Calculations on orthorhombic SrCaNb2O6 (space group Pmn2_1, #31) with PBEsol+DMFT yield a largest lasting moment of a d shell in the paramagnet of 0.230 μB, a largest instantaneous moment of a d shell of 1.497 μB and a mass enhancement of the quasiparticles of 1.279.
With PBEsol+DMFT, we obtain for rhombohedral V2CAs2 (space group R-3m, #166) (-0.75% biaxial strain in the (0001) plane) a largest lasting moment of a d shell in the paramagnet of 0.137 μB, a largest instantaneous moment of a d shell of 1.779 μB and a mass enhancement of the quasiparticles of 1.150.
Calculations on rhombohedral CoPd3 (space group R-3m, #166) (at 5 GPa) with PBEsol+DMFT yield a largest lasting moment of a d shell in the paramagnet of 1.808 μB, a largest instantaneous moment of a d shell of 2.027 μB and a mass enhancement of the quasiparticles of 3.202.
Calculations on monoclinic Co3AgSn3 (space group Cm, #8) with PBEsol+DMFT yield a largest lasting moment of a d shell in the paramagnet of 0.422 μB, a largest instantaneous moment of a d shell of 1.451 μB and a mass enhancement of the quasiparticles of 1.594.
With PBEsol+DMFT, we obtain for Fe2Co2In (space group R-3m) a largest lasting moment of a d shell in the paramagnet of 2.305 μB and a largest instantaneous moment of a d shell of 2.602 μB.
With PBEsol+DMFT, we obtain for Ba3ScRu2O9 (space group P-3m1) a largest lasting moment of a d shell in the paramagnet of 1.775 μB and a largest instantaneous moment of a d shell of 2.223 μB.
With PBEsol+DMFT, we obtain for Fe5GaSi2 (space group I4/mmm) a largest lasting moment of a d shell in the paramagnet of 2.181 μB and a largest instantaneous moment of a d shell of 2.494 μB.
Calculations on tetragonal MnCoP2 (space group P4/mmm, #123) (at 6 GPa) with PBEsol+DMFT yield a largest lasting moment of a d shell in the paramagnet of 0.457 μB, a largest instantaneous moment of a d shell of 1.908 μB and a mass enhancement of the quasiparticles of 1.429.
With PBEsol+DMFT, we obtain for cubic BaMoSe3 (space group Pm-3m, #221) a largest lasting moment of a d shell in the paramagnet of 0.632 μB, a largest instantaneous moment of a d shell of 1.923 μB and a mass enhancement of the quasiparticles of 1.399.
With PBEsol+DMFT, we obtain for trigonal NbSi2O6 (space group P-31m, #162) a largest lasting moment of a d shell in the paramagnet of 0.936 μB and a largest instantaneous moment of a d shell of 1.474 μB.
With PBEsol+DMFT, we obtain for Heusler TiNi2Ga a largest lasting moment of a d shell in the paramagnet of 0.103 μB, a largest instantaneous moment of a d shell of 1.600 μB and a mass enhancement of the quasiparticles of 1.302.
With PBEsol+DMFT, we obtain for tetragonal MnCu7 (space group I4/mmm, #139) (on the lattice of MnPt7) a largest lasting moment of a d shell in the paramagnet of 3.839 μB and a largest instantaneous moment of a d shell of 3.917 μB.